ωB97X-D3(BJ) run on gas-phase ligand-exchange reaction In(CH3)F2 + Al(CH3)3 → In(CH3)2F + Al(CH3)2F finished: distance between the newly bonded In and C atoms in the first product = 2.12 Å, Mayer bond order of the first product's new indium–carbon bond = 1.06, Hirshfeld charge of In in the first product = 0.68 e, Al-F bond length in the second product (bond formed by the reaction) = 1.67 Å, Mayer bond order between the newly bonded Al and F atoms in the second product = 1.06, Hirshfeld charge on Al in the second product = 0.65 e
ωB97X-D3(BJ) run on saddle point for the gas-phase In(CH3)3 + GeH4 → InH(CH3)2 + GeH3CH3 ligand-exchange reaction, singlet path finished: r(In–C) for the bond being broken = 2.37 Å, Mayer bond order for the In-C bond being cleaved = 0.49, r(Ge–H) for the bond being broken = 1.82 Å, Mayer bond order for the Ge-H bond being cleaved = 0.41, length of the forming In–H bond = 1.84 Å, In–H Mayer bond order (forming bond) = 0.47
ωB97X-D3(BJ) run on gas-phase reaction In(CH3)2Cl + HCl → In(CH3)Cl2 + CH4 finished: length of the reacting In–C bond in the first reactant = 2.12 Å, Mayer bond order of the first reactant's reacting indium–carbon bond = 1.06, first reactant's Hirshfeld charge on indium = 0.62 e, separation between the H and Cl atoms of the second reactant's reacting bond = 1.28 Å, second-reactant Mayer bond order for the H–Cl bond that undergoes reaction = 0.99